According to DFT-r2SCAN, a (021) slab of CaHgCd2 (space group Cmcm, No. 63) has a vacuum work function of 3.72 eV.

At the DFT-r2SCAN level, the (010) surface of Pd8Au2Hg (space group C2/m) shows a vacuum work function of 5.10 eV.

At the DFT-r2SCAN level, a (311) slab of V2WOs (space group Fm-3m, No. 225) shows a vacuum work function of 4.07 eV.

At the DFT-r2SCAN level, a (110) slab of Ti2IrZn (space group Fm-3m, No. 225) shows a vacuum work function of 4.27 eV.